Relaxed structures from a DFT study of H on N's site at the threading edge (a-type) dislocation in AlN (P63mc)

They can include metastable forms and reference structures, such as a clean host or a free molecule. Learned potentials proposed many of the starting structures, and made any amorphous part.

The host after the guest has left (340 Al and 340 N atoms), relaxed in r2SCAN:
680
Lattice="26.4386 0 -0.0002 1.6211 26.9622 -0.0001 0 0 9.9566" pbc="T T T"
Al 19.286 16.374 0.011
Al 16.386 16.631 0.003
Al 18.053 19.29 0.026
Al 15.08 19.486 0.006
Al 24.387 21.992 0.003
Al 16.984 22.059 0.002
Al 23.418 18.962 0.107
N 6.087 8.854 1.834
N 8.932 9.102 1.815
N 7.439 11.663 1.845
N 25.03 16.435 1.838
N 26.248 19.351 1.833
N 24.324 21.889 1.788
N 18.97 0.138 1.898
N 22.228 0.143 1.89
N 15.675 0.28 1.899
N 25.539 0.281 1.884
N 2.419 0.452 1.884
N 12.36 0.465 1.897
N 5.741 0.631 1.891
N 9.039 0.685 1.9
N 17.394 2.848 1.895
N 20.61 2.796 1.889
N 23.834 2.831 1.886
N 0.668 2.958 1.885
N 14.133 2.991 1.899
N 3.979 3.137 1.889
N 10.81 3.203 1.891
N 7.354 3.365 1.901
N 19.061 5.491 1.888
N 22.208 5.472 1.884
N 25.376 5.535 1.883
N 15.917 5.59 1.892
N 2.139 5.685 1.886
N 12.757 5.761 1.884
N 5.375 5.925 1.893
N 8.559 6.425 1.883
N 17.617 8.249 1.884
N 20.654 8.171 1.88
N 23.704 8.189 1.876
N 26.733 8.308 1.872
N 14.613 8.403 1.885
N 3.258 8.525 1.865
N 11.663 8.588 1.875
N 19.182 10.922 1.879
N 22.162 10.871 1.871
N 25.138 10.958 1.865
N 16.233 11.086 1.883
N 1.628 11.177 1.864
N 13.308 11.28 1.88
N 4.518 11.45 1.856
N 10.458 11.593 1.858
N 20.685 13.579 1.872
N 23.634 13.588 1.857
N 17.769 13.764 1.884
N 26.541 13.827 1.859
N 14.853 13.974 1.885
N 3.006 14.087 1.86
N 11.951 14.204 1.873
N 5.95 14.279 1.858
N 8.962 14.31 1.863
N 22.17 16.197 1.856
N 19.306 16.418 1.887
N 1.482 16.732 1.854
N 16.401 16.658 1.892
N 4.443 16.917 1.859
N 13.468 16.854 1.883
N 7.456 16.995 1.866
N 10.478 16.972 1.874
N 20.986 19.052 1.864
N 18.077 19.312 1.911
N 2.835 19.537 1.854
N 15.086 19.498 1.895
N 5.9 19.649 1.867
N 12.049 19.624 1.885
N 8.98 19.677 1.876
N 20.235 21.828 1.915
N 16.96 22.053 1.907
N 27.47 22.074 1.857
N 4.229 22.238 1.87
N 13.758 22.225 1.897
N 7.414 22.327 1.879
N 10.583 22.321 1.887
N 22.209 24.377 1.903
N 18.845 24.538 1.911
N 25.595 24.576 1.877
N 15.527 24.742 1.902
N 2.476 24.75 1.876
N 5.762 24.91 1.882
N 12.247 24.924 1.896
N 9.013 24.987 1.89
Al 7.594 8.036 2.449
Al 24.916 18.215 2.413
Al 1.388 18.523 2.446
Al 25.904 21.126 2.432
Al 2.67 21.318 2.448
Al 23.964 23.599 2.438
Al 27.301 23.856 2.444
Al 18.995 1.95 2.473
Al 22.226 1.95 2.468
Al 15.737 2.077 2.477
Al 25.496 2.071 2.466
Al 2.359 2.241 2.466
Al 12.448 2.242 2.482
Al 5.701 2.439 2.467
Al 9.048 2.513 2.474
Al 17.466 4.648 2.478
Al 20.63 4.594 2.474
Al 23.806 4.627 2.47
Al 0.575 4.747 2.469
Al 14.305 4.782 2.484
Al 3.821 4.926 2.467
Al 7.162 5.191 2.464
Al 19.113 7.286 2.479
Al 22.186 7.265 2.475
Al 25.258 7.328 2.473
Al 16.064 7.388 2.484
Al 1.86 7.471 2.473
Al 13.055 7.55 2.49
Al 4.82 7.686 2.47
Al 10.071 7.824 2.49
Al 17.662 10.041 2.483
Al 20.66 9.957 2.478
Al 23.676 9.975 2.473
Al 26.667 10.099 2.469
Al 14.705 10.204 2.482
Al 3.164 10.319 2.465
Al 11.769 10.409 2.472
Al 6.045 10.611 2.462
Al 8.928 10.787 2.464
Al 22.164 12.642 2.475
Al 19.18 12.701 2.484
Al 25.15 12.735 2.467
Al 16.248 12.882 2.483
Al 1.631 12.969 2.462
Al 13.327 13.086 2.477
Al 4.533 13.228 2.463
Al 10.431 13.346 2.475
Al 7.46 13.407 2.469
Al 20.684 15.336 2.491
Al 23.665 15.338 2.468
Al 17.779 15.553 2.489
Al 26.558 15.612 2.46
Al 14.87 15.775 2.484
Al 3.016 15.876 2.458
Al 5.966 16.048 2.466
Al 11.941 15.981 2.479
Al 8.96 16.08 2.472
Al 22.293 17.924 2.464
Al 19.429 18.19 2.494
Al 16.511 18.453 2.495
Al 13.528 18.641 2.482
Al 4.396 18.699 2.457
Al 7.445 18.775 2.466
Al 10.499 18.754 2.474
Al 18.479 21.079 2.492
Al 15.3 21.279 2.482
Al 5.841 21.433 2.459
Al 12.141 21.409 2.475
Al 8.994 21.462 2.468
Al 20.472 23.625 2.479
Al 17.126 23.837 2.483
Al 4.153 24.024 2.455
Al 13.843 24.016 2.476
Al 7.399 24.118 2.463
Al 10.613 24.113 2.471
Al 22.225 26.218 2.467
Al 18.913 26.343 2.474
Al 25.535 26.358 2.464
Al 2.416 26.536 2.46
Al 15.598 26.532 2.478
Al 5.732 26.705 2.462
Al 12.277 26.727 2.472
Al 9.017 26.792 2.467
Al 11.273 4.857 2.575
Al 21.525 20.673 2.648
N 22.861 20.687 4.093
N 4.786 7.662 4.35
N 7.547 8.004 4.309
N 6.046 10.594 4.336
N 8.923 10.765 4.318
N 4.546 13.21 4.347
N 7.465 13.39 4.342
N 23.67 15.336 4.343
N 26.56 15.602 4.348
N 3.027 15.857 4.346
N 5.973 16.036 4.349
N 22.173 17.899 4.32
N 24.96 18.223 4.298
N 1.41 18.51 4.336
N 25.903 21.119 4.345
N 18.992 1.97 4.383
N 22.227 1.971 4.377
N 15.733 2.102 4.386
N 25.496 2.097 4.373
N 2.359 2.27 4.375
N 12.437 2.28 4.388
N 5.705 2.468 4.385
N 9.055 2.543 4.394
N 20.63 4.604 4.375
N 23.804 4.641 4.372
N 17.467 4.657 4.379
N 0.569 4.762 4.37
N 14.298 4.798 4.381
N 3.81 4.94 4.373
N 11.15 4.965 4.358
N 7.149 5.198 4.384
N 19.113 7.283 4.371
N 22.184 7.265 4.367
N 25.252 7.326 4.363
N 16.068 7.378 4.373
N 1.844 7.461 4.357
N 13.072 7.53 4.369
N 10.103 7.733 4.361
N 20.658 9.949 4.366
N 17.654 10.025 4.37
N 23.678 9.967 4.36
N 26.673 10.085 4.356
N 14.698 10.182 4.37
N 3.17 10.3 4.354
N 11.764 10.377 4.367
N 22.166 12.634 4.359
N 19.168 12.681 4.367
N 25.16 12.723 4.351
N 16.229 12.854 4.371
N 1.644 12.952 4.352
N 13.311 13.06 4.371
N 10.419 13.326 4.352
N 20.667 15.313 4.363
N 17.749 15.515 4.373
N 14.852 15.75 4.377
N 11.929 15.964 4.366
N 8.958 16.069 4.356
N 19.328 18.131 4.365
N 16.481 18.434 4.385
N 13.517 18.63 4.377
N 4.405 18.692 4.351
N 10.495 18.749 4.368
N 7.447 18.772 4.36
N 18.47 21.076 4.423
N 2.663 21.326 4.358
N 15.3 21.284 4.397
N 5.839 21.442 4.365
N 12.143 21.415 4.382
N 8.995 21.47 4.372
N 20.465 23.637 4.411
N 23.942 23.679 4.355
N 17.127 23.857 4.401
N 27.298 23.885 4.359
N 4.154 24.047 4.367
N 13.843 24.036 4.39
N 7.402 24.137 4.374
N 10.614 24.129 4.38
N 22.215 26.248 4.385
N 18.908 26.372 4.39
N 25.534 26.389 4.374
N 2.418 26.567 4.371
N 15.595 26.561 4.389
N 5.737 26.733 4.376
N 9.02 26.815 4.382
N 12.276 26.753 4.388
N 21.339 20.606 4.514
Al 10.812 3.258 4.949
Al 2.127 5.693 4.947
Al 12.736 5.76 4.943
Al 5.351 5.935 4.937
Al 8.524 6.497 4.921
Al 6.081 8.832 4.944
Al 8.917 9.052 4.934
Al 25.028 16.453 4.949
Al 1.495 16.717 4.945
Al 23.45 19.055 4.949
Al 26.288 19.351 4.928
Al 2.843 19.536 4.946
Al 24.183 21.881 4.932
Al 27.439 22.097 4.939
Al 4.22 22.254 4.949
Al 25.581 24.586 4.945
Al 2.47 24.776 4.946
Al 18.97 0.166 4.96
Al 22.233 0.166 4.952
Al 15.672 0.309 4.965
Al 25.538 0.305 4.951
Al 2.418 0.481 4.952
Al 12.358 0.497 4.962
Al 5.741 0.656 4.953
Al 9.037 0.705 4.957
Al 20.613 2.811 4.958
Al 23.837 2.85 4.954
Al 17.396 2.866 4.961
Al 0.665 2.98 4.952
Al 14.134 3.013 4.957
Al 3.974 3.162 4.951
Al 7.349 3.388 4.95
Al 19.064 5.496 4.961
Al 22.209 5.479 4.958
Al 25.373 5.545 4.953
Al 15.921 5.593 4.96
Al 17.616 8.24 4.967
Al 20.654 8.167 4.964
Al 23.704 8.186 4.96
Al 26.731 8.301 4.957
Al 14.613 8.389 4.968
Al 3.251 8.507 4.955
Al 11.651 8.556 4.96
Al 19.175 10.906 4.971
Al 22.164 10.862 4.966
Al 25.147 10.948 4.959
Al 16.221 11.063 4.97
Al 1.64 11.159 4.954
Al 13.294 11.255 4.966
Al 4.53 11.431 4.951
Al 7.445 11.638 4.952
Al 10.436 11.561 4.959
Al 20.678 13.557 4.974
Al 23.644 13.582 4.963
Al 17.747 13.73 4.975
Al 26.555 13.813 4.952
Al 14.835 13.946 4.971
Al 3.023 14.067 4.95
Al 11.931 14.179 4.966
Al 5.962 14.261 4.953
Al 8.957 14.295 4.958
Al 22.166 16.188 4.964
Al 19.267 16.363 4.984
Al 16.38 16.63 4.98
Al 13.451 16.834 4.973
Al 4.45 16.905 4.952
Al 7.455 16.987 4.957
Al 10.47 16.961 4.965
Al 18.031 19.286 4.997
Al 15.069 19.486 4.982
Al 5.9 19.649 4.954
Al 12.042 19.619 4.971
Al 8.977 19.676 4.962
Al 16.947 22.067 4.993
Al 13.753 22.237 4.974
Al 7.411 22.338 4.956
Al 10.581 22.33 4.964
Al 22.216 24.42 4.956
Al 18.841 24.579 4.975
Al 15.525 24.77 4.973
Al 5.76 24.932 4.952
Al 12.243 24.944 4.965
Al 9.011 25.004 4.958
Al 20.822 18.892 5.06
Al 20.13 21.882 5.074
N 3.257 8.527 6.844
N 6.087 8.854 6.812
N 8.932 9.102 6.793
N 22.162 10.873 6.85
N 25.137 10.964 6.844
N 1.625 11.183 6.843
N 4.517 11.451 6.835
N 10.457 11.592 6.836
N 7.438 11.663 6.824
N 20.679 13.572 6.849
N 23.631 13.601 6.837
N 26.532 13.845 6.84
N 3.005 14.088 6.837
N 5.949 14.278 6.836
N 8.96 14.31 6.842
N 22.148 16.196 6.822
N 25.002 16.505 6.837
N 1.482 16.737 6.831
N 4.441 16.917 6.838
N 7.454 16.995 6.845
N 23.364 19.151 6.817
N 26.285 19.362 6.81
N 2.844 19.539 6.834
N 5.902 19.649 6.845
N 24.217 21.9 6.797
N 27.452 22.083 6.837
N 4.225 22.239 6.849
N 18.968 0.141 6.877
N 22.226 0.145 6.868
N 15.677 0.277 6.879
N 25.539 0.284 6.862
N 2.419 0.453 6.863
N 12.36 0.464 6.875
N 5.741 0.632 6.869
N 9.04 0.685 6.878
N 17.394 2.848 6.873
N 20.61 2.796 6.868
N 23.834 2.832 6.865
N 0.668 2.959 6.864
N 14.133 2.99 6.877
N 3.979 3.138 6.867
N 10.81 3.202 6.869
N 7.354 3.365 6.88
N 19.061 5.491 6.866
N 22.209 5.473 6.863
N 25.377 5.536 6.862
N 15.917 5.589 6.87
N 2.139 5.686 6.864
N 12.757 5.76 6.862
N 5.374 5.926 6.871
N 8.558 6.425 6.861
N 17.616 8.248 6.862
N 20.654 8.171 6.858
N 23.704 8.191 6.854
N 26.733 8.311 6.85
N 14.612 8.402 6.864
N 11.662 8.587 6.853
N 19.18 10.918 6.856
N 16.23 11.081 6.861
N 13.307 11.279 6.858
N 17.759 13.75 6.862
N 14.849 13.97 6.863
N 11.949 14.203 6.851
N 19.269 16.387 6.865
N 16.386 16.652 6.872
N 13.46 16.854 6.862
N 10.474 16.973 6.853
N 20.792 18.963 6.901
N 18.01 19.303 6.882
N 15.059 19.5 6.871
N 12.039 19.625 6.862
N 8.977 19.677 6.854
N 16.97 22.045 6.897
N 13.758 22.226 6.877
N 7.412 22.327 6.858
N 10.582 22.321 6.866
N 22.206 24.392 6.878
N 18.853 24.53 6.891
N 25.593 24.58 6.856
N 15.53 24.74 6.882
N 2.474 24.752 6.855
N 5.761 24.91 6.86
N 12.247 24.924 6.875
N 9.012 24.987 6.868
N 20.26 21.798 6.958
Al 22.226 1.951 7.446
Al 25.497 2.073 7.444
Al 2.359 2.242 7.444
Al 5.701 2.439 7.445
Al 23.806 4.628 7.448
Al 0.575 4.748 7.447
Al 3.821 4.926 7.446
Al 7.162 5.191 7.442
Al 4.819 7.687 7.448
Al 7.593 8.036 7.427
Al 26.666 10.102 7.447
Al 3.162 10.323 7.443
Al 6.044 10.612 7.441
Al 8.927 10.787 7.442
Al 25.145 12.744 7.444
Al 1.624 12.979 7.439
Al 4.53 13.229 7.441
Al 7.459 13.406 7.447
Al 23.653 15.362 7.441
Al 26.536 15.643 7.429
Al 3.012 15.876 7.436
Al 5.964 16.048 7.444
Al 24.894 18.319 7.418
Al 1.393 18.529 7.422
Al 4.399 18.699 7.436
Al 7.444 18.775 7.445
Al 21.773 20.519 7.417
Al 25.855 21.137 7.355
Al 2.658 21.32 7.418
Al 5.838 21.433 7.436
Al 8.993 21.463 7.446
Al 23.957 23.617 7.396
Al 27.295 23.86 7.418
Al 4.151 24.025 7.433
Al 7.399 24.119 7.442
Al 10.613 24.113 7.449
Al 22.221 26.223 7.444
Al 25.535 26.362 7.433
Al 2.416 26.537 7.437
Al 5.732 26.705 7.44
Al 9.017 26.792 7.445
Al 18.994 1.951 7.451
Al 15.738 2.075 7.456
Al 12.448 2.241 7.461
Al 9.049 2.512 7.452
Al 17.466 4.648 7.456
Al 20.63 4.594 7.452
Al 14.305 4.781 7.463
Al 19.113 7.286 7.457
Al 22.186 7.266 7.453
Al 25.258 7.329 7.451
Al 16.063 7.387 7.462
Al 1.86 7.473 7.451
Al 13.055 7.549 7.469
Al 10.07 7.823 7.468
Al 17.66 10.039 7.461
Al 20.66 9.957 7.456
Al 23.676 9.977 7.451
Al 14.703 10.201 7.461
Al 11.768 10.408 7.45
Al 22.164 12.646 7.452
Al 19.176 12.695 7.462
Al 16.241 12.874 7.463
Al 13.323 13.084 7.456
Al 10.429 13.346 7.453
Al 20.668 15.327 7.461
Al 17.756 15.533 7.471
Al 14.859 15.771 7.463
Al 11.935 15.98 7.458
Al 8.958 16.08 7.45
Al 22.168 17.908 7.459
Al 19.312 18.148 7.504
Al 16.47 18.451 7.473
Al 13.513 18.641 7.462
Al 10.493 18.754 7.453
Al 18.507 21.047 7.484
Al 15.303 21.276 7.463
Al 12.141 21.409 7.454
Al 20.494 23.605 7.473
Al 17.134 23.83 7.463
Al 13.845 24.016 7.455
Al 18.917 26.337 7.456
Al 15.6 26.529 7.457
Al 12.278 26.726 7.451
Al 11.273 4.856 7.553
N 0.57 4.763 9.349
N 11.151 4.964 9.336
N 19.113 7.283 9.349
N 22.184 7.265 9.345
N 25.253 7.326 9.341
N 1.844 7.461 9.335
N 13.072 7.53 9.347
N 4.787 7.662 9.328
N 10.103 7.732 9.339
N 7.547 8.004 9.287
N 20.657 9.948 9.344
N 17.654 10.025 9.348
N 23.679 9.967 9.338
N 26.674 10.085 9.333
N 14.699 10.182 9.349
N 3.17 10.3 9.331
N 11.764 10.377 9.346
N 6.046 10.594 9.315
N 8.924 10.765 9.297
N 22.165 12.63 9.336
N 19.166 12.679 9.346
N 25.163 12.721 9.328
N 1.644 12.954 9.329
N 13.312 13.061 9.349
N 4.546 13.211 9.325
N 10.419 13.326 9.33
N 7.466 13.39 9.32
N 20.664 15.304 9.337
N 23.669 15.326 9.317
N 26.56 15.607 9.315
N 3.027 15.858 9.326
N 5.974 16.035 9.328
N 11.93 15.964 9.344
N 8.959 16.069 9.334
N 22.183 17.855 9.326
N 24.939 18.251 9.314
N 1.404 18.512 9.319
N 4.405 18.692 9.33
N 10.498 18.749 9.348
N 7.448 18.772 9.339
N 25.916 21.119 9.288
N 2.666 21.324 9.331
N 5.841 21.442 9.342
N 23.954 23.684 9.329
N 27.3 23.888 9.34
N 4.155 24.048 9.345
N 25.537 26.401 9.348
N 2.419 26.57 9.349
N 18.993 1.968 9.362
N 22.227 1.973 9.355
N 15.736 2.098 9.364
N 25.498 2.101 9.351
N 2.359 2.271 9.353
N 12.438 2.278 9.367
N 5.705 2.468 9.363
N 9.056 2.542 9.372
N 20.63 4.604 9.353
N 23.804 4.641 9.35
N 17.467 4.656 9.357
N 14.298 4.796 9.36
N 3.81 4.94 9.351
N 7.149 5.198 9.362
N 16.068 7.377 9.351
N 16.231 12.857 9.352
N 17.759 15.523 9.358
N 14.856 15.752 9.356
N 19.357 18.148 9.38
N 16.494 18.436 9.37
N 13.523 18.631 9.358
N 21.761 20.605 9.357
N 18.534 21.058 9.404
N 15.318 21.281 9.376
N 12.148 21.415 9.361
N 8.997 21.47 9.35
N 20.498 23.626 9.393
N 17.139 23.851 9.378
N 13.848 24.034 9.369
N 7.403 24.137 9.352
N 10.616 24.129 9.359
N 22.221 26.245 9.366
N 18.915 26.359 9.37
N 15.598 26.557 9.368
N 5.737 26.733 9.354
N 9.021 26.815 9.36
N 12.277 26.752 9.367
Al 18.972 0.162 9.939
Al 22.233 0.17 9.931
Al 15.677 0.303 9.942
Al 25.542 0.312 9.93
Al 2.419 0.482 9.93
Al 12.36 0.495 9.94
Al 5.741 0.656 9.932
Al 9.037 0.705 9.935
Al 20.613 2.811 9.937
Al 17.396 2.864 9.939
Al 23.837 2.851 9.932
Al 0.666 2.982 9.93
Al 14.135 3.011 9.935
Al 3.974 3.162 9.929
Al 10.813 3.257 9.927
Al 7.349 3.388 9.929
Al 19.064 5.496 9.94
Al 22.209 5.479 9.936
Al 25.373 5.545 9.931
Al 15.921 5.593 9.938
Al 2.128 5.694 9.926
Al 12.737 5.759 9.922
Al 5.351 5.935 9.915
Al 8.524 6.497 9.9
Al 17.616 8.24 9.945
Al 20.654 8.166 9.942
Al 23.704 8.185 9.938
Al 26.732 8.3 9.935
Al 14.613 8.39 9.946
Al 3.252 8.508 9.933
Al 11.651 8.556 9.938
Al 6.081 8.832 9.922
Al 8.917 9.052 9.912
Al 19.174 10.905 9.949
Al 22.164 10.86 9.943
Al 25.148 10.946 9.937
Al 16.222 11.064 9.949
Al 1.64 11.16 9.931
Al 13.295 11.255 9.945
Al 4.53 11.431 9.929
Al 7.445 11.638 9.93
Al 10.437 11.561 9.938
Al 23.646 13.574 9.938
Al 26.555 13.815 9.926
Al 3.024 14.068 9.928
Al 11.931 14.179 9.945
Al 5.962 14.261 9.932
Al 8.957 14.295 9.936
Al 25.027 16.441 9.912
Al 1.494 16.717 9.922
Al 4.451 16.904 9.929
Al 7.456 16.986 9.936
Al 10.471 16.961 9.944
Al 20.892 18.997 9.927
Al 26.286 19.356 9.906
Al 2.843 19.535 9.923
Al 5.901 19.649 9.932
Al 8.978 19.676 9.94
Al 20.317 21.804 9.938
Al 27.464 22.101 9.914
Al 4.224 22.254 9.926
Al 7.412 22.338 9.934
Al 10.584 22.33 9.942
Al 22.219 24.418 9.938
Al 25.603 24.617 9.927
Al 2.476 24.78 9.926
Al 15.531 24.764 9.949
Al 5.762 24.933 9.93
Al 12.246 24.943 9.943
Al 9.012 25.004 9.936
Al 20.676 13.552 9.952
Al 17.751 13.735 9.954
Al 14.836 13.947 9.95
Al 22.163 16.155 9.955
Al 13.454 16.834 9.953
Al 12.046 19.619 9.95
Al 13.763 22.235 9.951
Al 18.858 24.555 9.952
